Simulation summary

Task: estimate the ωB97X-D3(BJ) result for gaseous MoCpCl(CO)3⁺ (doublet, cation of: tricarbonylchloro(cyclopentadienyl)molybdenum).
Answer: zero-point vibrational energy (ZPVE) 3.060 eV